Calculated properties

When an O atom (bonded to 1 Ga and 2 Zn; 1.67 Å from the defect) at interstitial H (charge +1; as a hydroxyl; nearest metals Zn at 2.5 Å, Ga at 2.5 Å, Zn at 2.5 Å, Zn at 2.6 Å and Zn at 2.7 Å) in amorphous gallium-zinc oxide (1:5 Ga:Zn) is calculated with r²SCAN (remark: such values missed their lab check; a learned potential made the glass), the ¹⁷O quadrupole coupling C_Q (eQV_zz/h) is 4.37 MHz and the asymmetry parameter of the nuclear quadrupole interaction is 0.78.
We ran r²SCAN on Cl(i) in NbB2 (niobium diboride) (#191) (most stable position, Cl coordination: 1 B) (remark: the real crystal is probably full of vacancies, unlike this ideal one; rough, from a coarse k-mesh) and found that its relaxation volume is 24.3 Å^3.
When Co_3 on clean AlN(10-10) (energetically preferred 3D or upright adsorption geometry) is calculated with r2SCAN+rVV10, the shortest Co-Co internuclear distance in the cluster is 2.22 Å, the shortest bond length to surface N is 1.98 Å, the total Bader charge of the cluster is -0.12 e, the Hirshfeld net spin population N↑ − N↓ of the cluster is 5.1 Bohr magnetons and the binding energy of the cluster to the surface, relative to the free cluster in the same frozen geometry (positive if bound) is 4.56 eV.
We ran HSE06 on As(Si)–Cl(C) in 4H-silicon carbide (4H polytype, charge -1, spin 1/2, on the hexagonal site of C and the hexagonal site of Si, about C1 symmetry, nucleus: Si with 4 C at 1.88 to 1.89 Å, 2.67 Å from the atom with the most spin) (remark: the isotropic part lacks core polarization) and found that its smallest-magnitude principal value of the ²⁹Si hyperfine tensor is -25.8 MHz, its intermediate-magnitude principal value of the ²⁹Si hyperfine tensor is -26.1 MHz and its largest-magnitude principal value of the ²⁹Si hyperfine tensor is -30.1 MHz.
When an O vacancy with added NH near the interface of amorphous HfO2 on monolayer WS2 (1.1 Å into the amorphous HfO2 from interface 1) is calculated with TASK (remark: one site in one model; a metastable level in HSE06; the passivant doesn't stay bonded at the defect; the same calculation in HSE06 missed its lab check), the (+2/+1) charge transition level above the VBM of monolayer WS2 is 1.43 eV.
When the band of the Si-H stretch of SiH bonded to three Si (4 modes per cell) beside the reacting site before the step SnCl4(g) → SnCl3* + Cl* (at two bonded surface atoms (bare Si and bare Si)) on (110)-oriented silicon with hydrogen surface termination outside the reaction site (cell area 1.3 nm²) is calculated with PBEsol (remark: not checked against measurements), the IR intensity per cell from the dynamic dipole normal to the surface is 31 km/mol.
When Co substituting for Si at the (131) twin boundary in C54 TiSi2 (substituting for Si 1.8 Å from the boundary plane, one solute atom per 0.73 nm², with a the shortest axis and c the longest) is calculated with r²SCAN (remark: not checked against measurements), the segregation energy relative to a substitutional site in bulk TiSi2 (negative = favorable segregation) is -0.49 eV.
When the reactant complex of the gas-phase protolysis Cu(hfac)(vtms) + N2H4 → Cu(NH2NH)(vtms) + Hhfac (singlet; Hhfac: hexafluoroacetylacetone (enol), hfac: hexafluoroacetylacetonate, vtms: vinyltrimethylsilane, SiC5H12) is calculated with r2SCAN-D4//ωB97X-D3(BJ) (remark: not checked against measurements), the enthalpy relative to the separated reactants at 298 K is -57.9 kJ/mol.
When the loss of one H atom from adsorbed SiH(CH3)3 to the Mo(110) surface, leaving Si(CH3)3* and H*, at a (CH3)3CN precoverage of 2.9 per nm² (surface cell area 1.75 nm²) is calculated with RPBE//rev-vdW-DF2 (remark: any barrier to entering the layer is left out; the saddle is mainly another motion than the bond's breaking), the apparent activation barrier, referenced to the gas-phase reactant is 2.27 eV.
We ran PBEsol on HSE06 geometries on Al(Hf)–La(Hf) in ordered Hf0.5Zr0.5O2 (#7) (polar orthorhombic phase, Hf and Zr in alternate (001) planes, charge -1, spin 1/2, about C1 symmetry, nucleus: Zr with 7 O at 2.06 to 2.29 Å, 3.55 Å from the atom with the most spin) (remark: this charge is never the stable one) and found that its ⁹¹Zr quadrupole coupling constant C_Q is -27.1 MHz and its Voronoi spin population of the atom is -0.001 electrons.
When P(Si)–Y(Hf) in zircon-type hafnium silicate (charge +1, spin 1/2, about Cs symmetry, nucleus: Si with 4 O at 1.59 to 1.69 Å, 1.69 Å from the atom with the most spin) is calculated with PBEsol on HSE06 geometries (remark: the isotropic part lacks core polarization), the ²⁹Si isotropic hyperfine coupling constant is 15.6 MHz and the ²⁹Si anisotropic HFCC A_aniso (A∥ = A_iso + 2A_aniso) is 0.34 MHz.
When Ga(Al)–Y(Al) in α-alumina (#167) (q = -2) is calculated with r²SCAN, the average Bader charge of 3 O atoms 2.0 Å from the defect center is -1.60 e, the average Bader charge of 3 O atoms 2.7 Å from the defect center is -1.61 e, the average Bader charge of 3 Al atoms 2.9 Å from the defect center is 2.52 e, the average Bader charge of 3 Al atoms 3.1 Å from the defect center is 2.51 e and the average Bader charge of 3 O atoms 3.1 Å from the defect center is -1.64 e.
We ran r²SCAN on interstitial Ag in rhombohedral LaAlO3 (R-3c) (in the lowest form on its migration path) (remark: rough, as the host's stress is far from linear; a rival form or path lies close; not checked against measurements) and found that its minimum eigenvalue of the elastic dipole tensor P(q = +1), electron chemical potential at the VBM (positive for a defect that expands the host) is 24.6 eV, its P_2 (principal elastic dipole components ordered P_1 ≤ P_2 ≤ P_3, positive = expansive), q = +1, E_F = E_VBM is 27.3 eV and its P_1 in the +1 charge state for E_F = E_v (elastic dipole principal values ordered P_1 ≥ P_2 ≥ P_3, positive for dilatation of the crystal) is 38.0 eV.
We ran PBE0-D3(BJ)//ωB97X-D3(BJ) on the pre-reaction complex of the gas-phase protolysis HfCl4 + CH3CH(CH3)OH → Hf(CH3CH(CH3)O)Cl3 + HCl (spin-zero state) (remark: not checked against measurements) and found that its enthalpy relative to the separated reactants at 298 K is -86.1 kJ/mol.
We ran r²SCAN on InGaZnO4 (R3m) with [Br_O] = 7.7×10²⁰ cm⁻³ (1.56% of all O sites) (Ga and Zn in different layers, q = 0 dopant with periodic images, nearest neighbors 1 Ga and 3 Zn, r2SCAN lattice of the undoped host, no SOC) (remark: not checked against measurements) and found that its host-core-aligned shift of the valence band maximum (VBM) with doping is -0.080 eV, its Bloch spectral weight of the VB edge is 88 %, its atom-projected weight of Br at the valence band edge E_V is 1.2 %, its ΔE_CBM (doped minus undoped, host cores aligned) is -0.008 eV, its spectral weight P_Km(k) of the conduction band edge state is 98 % and its percentage contribution of bromine to the conduction band minimum (CBM) is 0.5 %.
When the band of the bend of OH bonded to Si (mixed with the Si-O stretch of OH bonded to Si; one mode per cell) at the reacting site before the step O-MoCl4* + N2H4 → O-MoCl3(NHNH2)* + HCl (earlier: MoCl5 binds at O-H and loses Cl as HCl) on α-cristobalite SiO2(101) with 4.9 single silanols per nm² (1.6 nm² cell) is calculated with rev-vdW-DF2 (remark: not checked against measurements), the IR intensity per cell from the dynamic dipole normal to the surface is 1.8 km/mol.